At the HSE06 on r²SCAN geometries level, an O atom (bonded to 3 In and 1 Ga; 2.66 Å from the defect) at an O vacancy holding one H (charge +1; as H on metal; the missing O was bonded to 2 In, 1 Ga and 1 Zn; nearest metals Ga at 2.0 Å, Zn at 2.2 Å, In at 2.4 Å, In at 2.6 Å and In at 2.8 Å) in amorphous indium gallium zinc oxide with an atomic ratio of In:Ga:Zn = 4:1:1 (remark: such values missed their lab check; a learned potential made the glass; the sign means little, as η is near 1) shows a quadrupole coupling C_Q of ¹⁷O of 1.59 MHz.
At the PBEsol on r²SCAN+rVV10 geometries level, perovskite-structured BaTiO3 ((110) film, biaxial ε∥ = -2%, SG Amm2, pc axes a ≤ b) (remark: not checked against measurements) shows a mean Born effective charge of Ba along a of 2.82 e, a mean Born effective charge of Ba along b of 2.82 e, a mean Born effective charge of Ba along c of 2.77 e, a mean Born effective charge of Ti along a of 6.20 e, a mean Born effective charge of Ti along b of 6.20 e and a mean Born effective charge of Ti along c of 7.01 e.
According to r²SCAN+rVV10, a free-standing (010) slab of monoclinic (P21/c) ZrO2 with 6 cation layers (2x1 slab supercell without adsorbates) (remark: not checked against measurements; the k-mesh can miss a band edge) has an ionisation energy (mean of both faces) of 8.17 eV, an electron affinity (mean of both faces) of 4.15 eV and a calculated band gap (counting any surface states) of 4.01 eV.
At the r²SCAN level, an O atom (bonded to 2 In, 1 Ga and 1 Zn; to 2 In and 1 Ga without the defect; 3.04 Å from the defect) at interstitial H (charge -1; as a hydroxyl; nearest metals Ga at 2.5 Å, Ga at 2.5 Å, Zn at 2.6 Å, Zn at 3.0 Å and In at 3.3 Å) in amorphous InGaZnO4 (a-InGaZnO4) (remark: such values missed their lab check; a learned potential made the glass; it may ionize in a larger cell; metals trap two of the electrons, and in HSE06 such forms are almost never as stable as charge +1; includes a lasting rearrangement of the glass) shows a quadrupole coupling C_Q of ¹⁷O of -3.98 MHz and a field-gradient asymmetry η of 0.30.
At the r²SCAN level, a Ga atom (bonded to 4 O; 3.04 Å from the defect) at an O vacancy holding two H (charge +2; as one H on metal and a hydroxyl; the missing O was bonded to 2 Ga and 1 Zn; nearest metals Ga at 1.8 Å, Ga at 1.9 Å, Zn at 2.3 Å, Zn at 2.7 Å and Zn at 3.6 Å) in amorphous GaZnO_x (Ga/Zn = 1/2) (remark: not checked against measurements; a learned potential made the glass; without the cell's charged background, about 0.2 eV higher per unit of positive charge; with the core hole its sign may differ) shows an initial-state Ga 1s binding-energy shift (relative to its element's mean in the defect-free film) of -0.12 eV and an initial-state Ga 1s binding-energy shift (relative to the same atom without the defect) of 0.35 eV.
According to rev-vdW-DF2, H2(ads) → 2 H(ads) on acac-covered Rh(111) (1.3 ligands nm⁻²) (1.57 nm² cell, acac: acetylacetonate) (remark: this method missed its lab check on clean surfaces' barriers; the clean surface's cell may differ in width) has an energy of the transition state less that on the clean surface, both relative to the gas of 0.01 eV.
According to harmonic transition-state theory on r²SCAN+rVV10//rev-vdW-DF2, H loss from adsorbed Ni(CH2CHCH2) to give Ni(CH2CHCH)* and H* on the Al/Ni termination of NiAl(110) after preadsorption of 6.4 Al(CH3)/nm² (surface cell area 0.94 nm²) (remark: the same calculation in rev-vdW-DF2 missed its lab check on clean surfaces' barriers; the layer rearranges into a higher form than its reference, and a lower one may exist; an adsorbed state may be short-lived) has a log10 of the backward rate constant in s⁻¹ (300 °C, per site at unit coverages) of 12.5.
According to RPBE//rev-vdW-DF2, the reaction AlH(Cp)* → AlH* + (Cp)* on Al-terminated θ-CuAl2(001) (remark: this method puts whole depositions too far uphill) has a reaction energy (each species adsorbed separately) of 0.15 eV.
According to ωB97M-V//ωB97X-D3(BJ), the gas-phase dissociative electron attachment e⁻ + RuMe(CO)2 → RuMe(CO)⁻ + CO (remark: not checked against measurements; a ground state's spin is unsure) has a thermochemical threshold energy at 0 K of 0.42 eV.
According to r²SCAN-D4//ωB97X-D3(BJ), the protonolysis reaction MoCl5(g) + H2O2(g) → Mo(OOH)Cl4(g) + HCl(g) (remark: the same calculation in ωB97M-V missed its lab check on transition metals' reaction enthalpies) has a reaction enthalpy at 298 K of -35.6 kJ/mol.
According to r²SCAN+rVV10 + transition-state theory with a kT/h prefactor, a regular Al-O bond near the interface of amorphous Al2O3 on bixbyite In2O3(001) (0.4 Å into the amorphous Al2O3 from interface 1, total charge 0, reaction: Al-O + H2 → Al-H + H-O) (remark: one path at one site in one model; the bonds that change differ from those named; not checked against measurements) has a log10 of the zero-point-corrected forward rate per second (at 125 °C) of -2.5 and a log10 of the zero-point-corrected forward rate per second (at 400 °C) of 4.0.
According to r²SCAN-D4//ωB97X-D3(BJ), gaseous AsHF2 (name: difluoroarsine) (remark: not checked against measurements) has an adiabatic ionization energy of 10.75 eV, an adiabatic electron affinity of 0.90 eV and an anion vertical detachment energy of 2.96 eV.
According to self-consistent HSE06 on r²SCAN+rVV10 geometries, a shorted capacitor of wurtzite Al0.67Sc0.33N (0001) between Au(111) electrodes (8 cation planes thick, ordered alloy with zigzag chains of the rarer cation, fcc Au strained to fit the film, abrupt single-domain model) (remark: the same calculation in HSE06 missed its lab check; an electrode reconstructed; a hybrid is unreliable in the metal) has an electron barrier (interface that the polarization points away from) of 2.74 eV, an electron barrier (interface that the polarization points toward) of 1.94 eV, a hole barrier (interface that the polarization points away from) of 1.24 eV and a hole barrier (interface that the polarization points toward) of 2.04 eV.
According to rev-vdW-DF2, adsorbed SiCl3I on Si-terminated NbSi2(10-12) has a shortest bond from adsorbate I to surface Nb of 3.03 Å, a longest Cl-Si bond length within the adsorbate of 2.05 Å and a Si-I bond length within the adsorbate of 2.54 Å.
At the B2GP-PLYP-D3(BJ)//ωB97X-D3(BJ) level, ion-pair production in the gas phase (e + PH2(OH) → PH(OH)⁺ + H⁻ + e) (remark: not checked against measurements) shows a thermochemical threshold energy at 0 K of 10.95 eV.
According to HSE06 on r²SCAN geometries, a Zn atom (neighbours O at 1.90, 1.92, 2.07 and 2.11 Å; nearest metal In at 3.08 Å; 4.74 Å from the defect) at an O vacancy holding two H (charge +1; as two H on metals; the missing O was bonded to 1 In and 3 Zn; nearest metals Zn at 2.0 Å, Zn at 2.1 Å, In at 2.2 Å, Zn at 2.8 Å and Zn at 3.3 Å) in amorphous In-Ga-Zn oxide (In:Ga:Zn = 3:1:1) (remark: a learned potential made the glass; the structure isn't a minimum in HSE06; this form is never the stable one in HSE06) has a net s spin on the atom (in its PAW sphere) of -0.001 electrons, a net p spin on the atom (in its PAW sphere) of 0.002 electrons and a net d spin on the atom (in its PAW sphere) of 0.005 electrons.